Calculated properties

Q: What does rev-vdW-DF2 give for CF<sub>2</sub>C(O)CC(CF<sub>3</sub>)O* → CC(CF<sub>3</sub>)O* + CF<sub>2</sub>CO* on Rh(211)?
A: The d(C–C) at the saddle point for the bond being cleaved is 1.98 angstrom, the rigid-slab imaginary frequency at the first-order saddle point, given as a positive number is 296 cm⁻¹, the q<sub>ads</sub>(TS), net Bader charge is -1.17 e and the ZPE correction to E<sub>a</sub>,fwd is -0.06 eV.

Task: estimate the rev-vdW-DF2 result for CHCHCCCHCHC* → CCHCHC* + CHCHC* on Ir(211).
Answer: d(C–C) at the saddle point for the bond being cleaved 1.97 angstrom, rigid-slab imaginary frequency at the first-order saddle point, given as a positive number 556 cm⁻¹, q<sub>ads</sub>(TS), net Bader charge -1.06 e and ZPE correction to E<sub>a</sub>,fwd -0.09 eV

Task: estimate the rev-vdW-DF2 result for the elementary step C<sub>2</sub>H<sub>2</sub>* → 2CH* on the Ru(10-15) surface.
Answer: d(C–C) at the saddle point for the bond being cleaved 2.09 angstrom, rigid-slab imaginary frequency at the first-order saddle point, given as a positive number 457 cm⁻¹, q<sub>ads</sub>(TS), net Bader charge -0.84 e and ZPE correction to E<sub>a</sub>,fwd -0.04 eV

Task: estimate the rev-vdW-DF2 result for CHCHCHCC(ads) → CHCHCH(ads) + C2(ads) on CoSi<sub>2</sub>(111) with Si termination.
Answer: d(C–C) at the saddle point for the bond being cleaved 2.07 angstrom, rigid-slab imaginary frequency at the first-order saddle point, given as a positive number 444 cm⁻¹, q<sub>ads</sub>(TS), net Bader charge -2.87 e and ZPE correction to E<sub>a</sub>,fwd -0.07 eV